* regular Si-Si bond with added H and OH near the interface of SiO2 on Si(001) (model 3), located in Si, interface 1 at a distance of 1.6 Å: HISS (remark: one site in one model; one charge is only metastable; a lower structure may be missing; its rebonding leaves an atom further out short of a bond; its depth differs with its charge; the same calculation in HSE06 missed its lab check) trap energy ET − EV for the +1/0 transition, referenced to the Si valence band -0.08 eV
* clean W(110) surface, adsorbed product of the step SiH2* → SiH* + H* (earlier: SiH4 dissociates at its bond to H, then the fragment gives H to the face), adsorbate coverage of 0.88 per nm²: r²SCAN on r²SCAN+rVV10 geometries (remark: the product may have lower forms) adsorbate-modified work function 4.86 eV
* Ga-O bond breaking by F⁻(aq) in Ga2O3 modeled as a GaF2(H2O)-OGa(OH)2(H2O) cluster, 3 additional explicit waters, etchant concentration 1 mol/L, via initial coordination of the entering group to the metal: LC-ωPBE-D3(BJ)/SMD//B3LYP-D4 (remark: this method missed its lab check; the change with temperature is unreliable; the metal has fewer neighbors than in many solids, so may react far more easily than its film; the metal may hold too few waters; ωB97M-V's barriers on metals are below measured ones; forms with a further bridge, which can be much lower, were left out) log10(k_Eyring/s⁻¹) per bond at 80 °C with 1 mol/L etchant 7.6
* 2H-AlN, Ca–Ga complex (Ca_Al–Ga_Al), charge 0, spin 1/2, about C1 symmetry, nucleus: Ca with 5 N at 2.18 to 2.92 Å, part of the defect, 2.22 Å from the atom with the most spin: PBEsol on HSE06 geometries (remark: the isotropic part lacks core polarization) isotropic hyperfine coupling constant a_iso of ⁴³Ca 6.59 MHz, anisotropic ⁴³Ca hyperfine constant b (A∥ = a + 2b) -8.16 MHz
* gas-phase dipolar dissociation e⁻ + W(CO)5(thf) → W(CO)5⁻ + THF⁺ + e⁻, thf: tetrahydrofuran: B2GP-PLYP-D3(BJ)//ωB97X-D3(BJ) (remark: not checked against measurements) thermodynamic energy threshold E_thr at 0 K 8.61 eV
* amorphous gallium-zinc oxide (2:1 Ga:Zn), Ga atom (bonded to 4 O; 3.52 Å from the defect) at interstitial H (charge -1; as H on metal; nearest metals Ga at 1.6 Å, Ga at 2.5 Å, Zn at 2.6 Å, Ga at 2.9 Å and Ga at 3.1 Å): r2SCAN (remark: such values missed their lab check; a learned potential made the glass; usually not the lowest form at this charge) ⁷¹Ga NMR quadrupolar coupling parameter C_Q -18.6 MHz, EFG asymmetry parameter η 0.77
* gas-phase reaction TaBr5 + H2O2 → Ta(OOH)Br4 + HBr: r²SCAN-D4//ωB97X-D3(BJ) (remark: the same calculation in ωB97M-V missed its lab check on activation energies) ΔH‡ (298 K, singlet path, vs. separated reactants) -3.0 kJ/mol
* MgZnO2 (Pmc21), interstitial Cu, an ordered alloy: DD-RSH-CAM r_min(Cu–O), charge state q = +3 1.96 Å, r_min(Cu–O), charge state q = +2 1.99 Å, r_min(Cu–O), charge state q = +1 1.81 Å
* gaseous CoEt(CO)4⁺, cation of: tetracarbonyl(ethyl)cobalt: ωB97M-V//ωB97X-D3(BJ) ground-state multiplicity 2
* SiH3CH3(ads) → CH3(ads) + SiH3(ads) on Si-terminated TiSi2(111) (C54 phase) precovered with 17.6×10¹⁴ Ti atoms/cm², slab area 1.36 × 10⁻¹⁴ cm² per cell: rev-vdW-DF2 (remark: not checked against measurements; the program warned about an electronic state; an adsorbed state may be short-lived; it may split as it lands) reaction energy for separately adsorbed reactants and products -0.50 eV
* (2×2)-O/Ru(0001) (0.25 ML, hcp hollow), C atom (bonded to 2 H and 2 C; one of 2 alike) of intact adsorbed BuOH, adsorbate coverage of 0.99 per nm²: r²SCAN ΔSCF on r²SCAN+rVV10 geometries (remark: not checked against measurements) initial-state part of the C 1s shift (relative to C bonded to 2 H and 2 C in gaseous BuOH, a mean over 2 such atoms, after adding the adsorbate-free surface's work function) 0.87 eV
* hydrogen-terminated Si0.5Ge0.5(100) (2×1 reconstruction, one hydrogen atom at each end of every dimer), band of the rock of CH3 bonded to Si (the 3rd highest in wavenumber of 3 such; one mode per cell) at the reacting site after the step Si-H* + SiMe3(NMe2) → Si-SiMe3* + HNMe2, computational cell 1.2 nm² in area: rev-vdW-DF2 (remark: not checked against measurements; one random arrangement of the alloy; the product may have lower forms) out-of-plane IR intensity per cell 0.0 km/mol
* amorphous SiO2 presenting 1.4 free OH per nm², ligand transfer O* + TaF5 → O-TaF4* + F*, which hands F to a top Si atom (originally bonded to 4 O), periodic surface cell, 1.45 nm² in area: r²SCAN+rVV10 (remark: not checked against measurements; one patch of a glass that a learned potential made; the site is in a strained three-membered ring; the surface is metastable, as it has a lower form) ΔE_ads before reaction (negative if bound) -1.36 eV, ΔE_rxn (separated reactants → product, most favourable site found) -2.51 eV
* the transition state of the gas-phase oxygen transfer IrH(PF3)3 + N2O → IrH(O)(PF3)3 + N2, triplet path, step 1 of 2: ωB97X-D3(BJ) abs(ν_imag) 660 cm^-1, Hirshfeld group charge Q of the atoms originating from the first reactant 0.08 e, summed atomic spin populations Σρ_spin of the reactant 1 fragment 1.66
* non-crystalline HfO2 layer over a non-crystalline InGaZnO4 underlayer, O atom (bonded to 2 Ga at 1.88 to 2.06 Å, 1 In at 2.22 Å and 1 Zn at 2.29 Å; 4.7 Å from the defect's centre; 1.6 Å into the amorphous InGaZnO4 from the interface) at a Ga vacancy with added 2 H (charge -1; 4.0 Å into the amorphous InGaZnO4 from the interface) in a stack: r²SCAN ΔSCF on HSE06 geometries (remark: atoms' shifts narrowly missed their lab check; one small model of the interface; includes a wider rearrangement of the stack; the passivant doesn't stay bonded at the defect) O 1s binding energy shift relative to the average inside the defect-free amorphous InGaZnO4 -0.06 eV
* gas-phase silylation NbCp(CO)4 + SiH4 → Nb(SiH3)(CO)4 + CpH: PW6B95-D3(BJ)//ωB97X-D3(BJ) (remark: not checked against measurements; an atom bridges the metal and another atom in the product) reaction enthalpy ΔHr (298 K) 253.6 kJ/mol
* amorphous In-Ga-Zn oxide (In:Ga:Zn = 1:4:1), Zn atom (bonded to 4 O; 3.19 Å from the defect) at an O vacancy holding two H (charge +2; as one H on metal and a hydroxyl; the missing O was bonded to 1 In, 1 Ga and 1 Zn; nearest metals Ga at 2.1 Å, Zn at 2.2 Å, In at 2.7 Å, Ga at 2.8 Å and Zn at 3.1 Å): r2SCAN (remark: not checked against measurements; a learned potential made the glass; without the cell's charged background, about 0.2 eV higher per unit of positive charge; with the core hole its sign may differ) initial-state Zn 1s core-level binding energy shift relative to the Zn average in the defect-free film 0.28 eV, initial-state Zn 1s core-level binding energy shift relative to the same atom in the defect-free structure 0.26 eV
* layered hexagonal (held flat) GaN with Ca on 18.8% of the cation sites and compensating vacancies on 6.25% of the N sites, stress-free, one quasi-random Ga39Ca9N45 cell: PBEsol (remark: not checked against measurements) lattice parameter a 3.410 Å, unit-cell parameter c 4.737 Å
* gas-phase reaction PtCl2(CO)2 + CH3CH2OH → Pt(CH3CH2O)Cl(CO)2 + HCl: transition-state theory with Eckart tunneling on CCSD(T)//ωB97X-D3(BJ) (remark: the same calculation in ωB97M-V missed its lab check on rates; its basis overbinds saddles with such heavy atoms, so the barrier is probably too low) log10 of the high-pressure-limit rate constant (cm³ molecule⁻¹ s⁻¹) at 100 °C -28.3, log10 of the high-pressure-limit rate constant (cm³ molecule⁻¹ s⁻¹) at 200 °C -25.5, log10 of the high-pressure-limit rate constant (cm³ molecule⁻¹ s⁻¹) at 300 °C -23.7, log10 of the high-pressure-limit rate constant (cm³ molecule⁻¹ s⁻¹) at 400 °C -22.4
* amorphous multicomponent oxide with In, Ga and Zn cations in a mole ratio of 1:3:6, Zn atom (bonded to 5 O at 1.87 to 2.41 Å), melt-quench model no. 8, without defects: HSE06 on r²SCAN geometries (remark: such values missed their lab check; a learned potential made the glass) QCC C_Q for Zn-67 -32.1 MHz
* wurtzite AlN with Mg on 8.33% of the cation sites and Zr on 8.33% of the cation sites, (0001) film at -2% biaxial strain, one quasi-random Al40Mg4Zr4N48 cell, lowest unconstrained path found for polarization reversal in 48 formula units: HSE06 on r²SCAN+rVV10 geometries computed band gap (at the transition state) 3.41 eV
* SiH3Cl* ⟶ SiH2Cl* + H* on a 7.6 nm⁻² Si-precovered, Si-terminated IrSi(011) surface (b < a < c), slab area 1.57 × 10⁻¹⁴ cm² per cell: harmonic transition-state theory on RPBE//rev-vdW-DF2 (remark: the reactant is unbound in this method, so this means little) log10 k_fwd (s⁻¹) at 200 °C 8.9, log10 k_fwd (s⁻¹) at 300 °C 9.4, log10 k_fwd (s⁻¹) at 400 °C 9.7
* GaMe3 adsorbed on bare Au(111), molecular adsorption, coverage 0.86 nm⁻²: rev-vdW-DF2 (remark: the same calculation in r2SCAN+rVV10 missed its lab check; the real surface's reconstruction is left out; at best metastable, as a reacted form is lower in r2SCAN+rVV10) E_ads (negative for stable adsorption) -0.56 eV
* corundum-type Ga2O3, Ni-for-Ga substitution, defect conc. 1E20/cm3, q = -1, 2 unpaired e⁻, directional avg., excl. free-carrier scattering: PBEsol (partly with r²SCAN force constants) + T-matrix and Boltzmann transport (remark: the same calculation in r2SCAN missed its lab check on dopants that give free carriers; the defect's scattering is probably a little low; leaves out scattering by the defect's spin or reorientation) lattice thermal conductivity κL at 300 K for a boundary mean free path of 20 nm 5.62 W/m-K, lattice thermal conductivity κL at 300 K for a boundary mean free path of 100 nm 8.66 W/m-K, lattice thermal conductivity κL at 300 K for a boundary mean free path of 1000 nm 12.7 W/m-K
* monoclinic HfO2 (P21/c), Sc–Zr complex (Sc_Hf–Zr_Hf), charge 0, spin 1/2, about C1 symmetry, nucleus: Sc with 7 O at 2.06 to 2.33 Å, part of the defect, 2.19 Å from the atom with the most spin: DD-PBE0 on HSE06 geometries spin density integrated over the atom's Voronoi cell -0.009 electrons
* bare TiN(100), C atom (in C2H6N; bonded to 3 H and N; one of 2 alike) of the adsorbed product of the step Zr(NMe2)4 → Zr(NMe2)3* + NMe2*, coverage 0.86 per nm²: RPBE ΔSCF on r²SCAN+rVV10 geometries (remark: its lab check passed, but had no case like this; the program warned about the relaxation's electronic state; the product may have lower forms; the hole is probably overscreened in this small cell) C 1s binding energy (referenced to the Fermi level, calibrated to one measured line) 286.07 eV
* otherwise H-terminated Si0.75Ge0.25(001)-(2×1), band of the rock of SiH3 bonded to Si (mixed with the motion of the slab's own bonds; 4 modes per cell) at the reacting site after the step Si2H6(g) → SiH3* + SiH3* (at the two atoms of one dimer (bare Si and bare Si)), computational cell 2.4 nm² in area: r²SCAN+rVV10 (remark: the product may have lower forms) intensity-weighted ⟨ν̃_harm⟩ 518 cm^-1, harmonic wavenumber after deuteration (H → D) 410 cm^-1
* gaseous GaF, name: gallium monofluoride: binary-encounter-Bethe (BEB) theory on G0W0 levels//ωB97X-D3(BJ) (remark: this method missed its lab check) peak value of the total electron ionisation cross-section Q_ion 4.41 Å²
* one C atom on free-standing graphene with a divacancy whose 4 rim atoms are replaced by N and O in turn: HSE06-D3(BJ) on r²SCAN+rVV10 geometries (remark: barely checked against measurements; a lower state that displaces an atom of the sheet isn't counted) E_ads at the preferred site (vs. isolated atom, > 0 if bound) 3.11 eV, energy of the deepest site relative to adsorption on the pristine sheet -2.14 eV
* amorphous indium-zinc oxide (1:2 In:Zn), Zn atom (bonded to 4 O; 3.30 Å from the defect) at interstitial H (charge -1; as H on metal; nearest metals Zn at 1.6 Å, Zn at 1.8 Å, Zn at 2.5 Å, In at 2.9 Å and Zn at 3.3 Å): r2SCAN (remark: such values missed their lab check; a learned potential made the glass; usually not the lowest form at this charge) QCC C_Q for Zn-67 -13.2 MHz, EFG asymmetry parameter η 0.15
* [In(C3H4N2)2(OH)(H2O)3]2+ in water, octahedral, singlet, ligand bound by 2 ring N, protonated at ring N ×2; ligand, in any protonation state: pyrazole: ωB97M-V/SMD//B3LYP-D4 with 12 explicit outer waters sum of IAO charges on the outer-shell water molecules 0.46 e
* Ti5Si3 (P63/mcm), vacancy-mediated Bi diffusion, Ti sublattice, paired with V_Ti, rich limits at the elemental references or the onset of spontaneous vacancy formation, other compounds not considered: RPBE on r²SCAN geometries (remark: the same calculation in r2SCAN missed its lab check; diffusion in real samples may be far faster) Q with thermal equilibrium vacancies (Ti-rich limit) 4.57 eV, Q with thermal equilibrium vacancies (Si-rich limit) 3.37 eV